DFT results

DFT (r2SCAN) predicts that Fe5Ni7(312) surface [C2/m] has an E_surf of 2.18 J/m².